At the hybrid DFT (HSE06) level, the (311) surface of Au in Im-3m (3.4 Å film) shows a calculated electronic band gap of 0.00 eV. Experimentally, bulk Au (phase not stated) has a band gap of 0 eV (a metal, no gap).
According to hybrid DFT (HSE06), Ga2 In3 P3 Sb2 in Cm has a calculated electronic band gap of 0.67 eV.
According to hybrid DFT (HSE06), V2Pd3 in P21/m has a calculated electronic band gap of 0.00 eV.
At the r²SCAN+D4 level, Bi4 Cd1 Ga4 S1(010) in R3m (8.9 Å film) shows a calculated electronic band gap of 0.74 eV.